DFT results

## Al (Fm-3m), 1/2⟨110⟩ 60° dislocation, Burgers vector b = 1/2⟨110⟩, line direction ξ = ⟨110⟩, glide on (111), dipole supercell, d_core–core = 24 Å
DFT (PBEsol) results
remark: not checked against measurements; the shear moduli aren't converged; includes a splitting whose width the cell sets
E_core (rc = b): 0.077 eV/Å

## Er in place of Al at the 180° domain wall on (10-10) in wurtzite AlN, the zigzag inversion boundary IDB*, charge 0, one defect per 93 Å² of wall, wall moving held flat
r2SCAN+rVV10 results
remark: not checked against measurements
Ea for the wall step through the defect, easier direction: 3.249 eV
harder-direction activation barrier for a domain-wall step across the defect: 3.370 eV
highest overall energy barrier for domain-wall motion past the defect in the easier direction: 3.338 eV
maximum cumulative energy rise as the domain wall passes the defect, harder direction: 3.370 eV
total barrier to moving the same area of domain wall with no defect present: 3.109 eV

## amorphous In-Ga oxide (In:Ga = 1:2), In atom (neighbours O at 2.12, 2.16, 2.16, 2.17, 2.24 and 2.29 Å; nearest metal Ga at 3.16 Å; 5.08 Å from the defect) at an O vacancy (charge +1; the missing O was bonded to 2 In and 2 Ga; nearest metals Ga at 1.7 Å, In at 2.0 Å, In at 2.4 Å, Ga at 2.5 Å and Ga at 3.4 Å)
DFT (r2SCAN) results
remark: not checked against measurements; a learned potential made the glass; this method's Ga and In couplings were 30 to 70% too small in two measured radicals; the isotropic part lacks core polarization; this form is never the stable one in HSE06
a_iso(¹¹⁵In): 82.2 MHz
¹¹⁵In hyperfine coupling tensor principal component (smallest in magnitude): 79.7 MHz
A_mid(¹¹⁵In) (hyperfine principal value of intermediate magnitude): 80.0 MHz
largest-magnitude eigenvalue of the In-115 hyperfine matrix: 86.9 MHz

## WN (Pm-3m), Ru diffusing interstitially
optB86b-vdW on r2SCAN geometries results
remark: not checked against measurements; a lower path may be missing
migration barrier in all three dimensions: 4.85 eV
formation energy of the highest transition state for Ru migration, referenced to bulk Ru: 6.55 eV

## amorphous In-Ga-Zn oxide (In:Ga:Zn = 10:1:1), In atom (neighbours O at 2.09, 2.10, 2.13, 2.26 and 2.27 Å; nearest metal In at 3.23 Å; 2.27 Å from the defect) at an O vacancy (charge +1; the missing O was bonded to 3 In; nearest metals In at 2.0 Å, In at 2.2 Å, In at 2.3 Å, In at 3.1 Å and In at 3.6 Å)
DFT (r2SCAN) results
remark: a learned potential made the glass; it may ionize in a larger cell; this form is never the stable one in HSE06
atomic s spin population ρs in the PAW sphere: 0.010 electrons
p component of the local spin magnetization in the PAW sphere: 0.009 electrons
d component of the site-projected spin magnetisation (PAW sphere): 0.003 electrons

## Mo_i in a-SiBCN:H (8% H), defect charge 0, ensemble average over cells
DFT (r2SCAN) results
remark: the glass is a bond-switching model; the guest binds to a flaw of the glass in some cells
q_Bader(Mo) at the starting point of migration: 1.25 e
initial-state total magnetic moment for migration: 0 Bohr magnetons
closest-atom distance from Mo at the starting site for migration: 2.01 angstrom
strain energy of the glass in the initial state of migration: 3.40 eV

## amorphous Ta2O5 surface with an OH density of 4.7 nm⁻², tetrakis(dimethylamido)hafnium adsorbed on a full inhibitor layer of (dimethylamino)trimethylsilane (bound by SiMe3(NMe2) + H* → SiC3H9* + C2H7N; 3.9 per nm²), less one molecule per cell,, 1.27 nm² surface unit cell
r2SCAN+rVV10 results
remark: one patch of a glass that a learned potential made; the slab has a lower form
interatomic distance of the closest molecule–inhibitor hydrogen–hydrogen pair: 2.18 angstrom
Δz of the precursor's Hf from the undisturbed layer's top heavy atom, positive above it: 2.7 angstrom
net Bader charge on the adsorbed molecule: 0.01 e

## one additional C atom incorporated in an amorphous WSi2 matrix, in one cell, at the most stable site, with nearby atoms Si 1.89, Si 1.91, Si 1.91, W 2.14, W 2.15 Å away, without zero-point energy
PBEsol on rescaled r2SCAN geometries results
remark: not checked against measurements; a cell of the glass isn't fully settled; a learned potential made the glass
solution energy at the most stable site (per atom, from diamond): 0.08 eV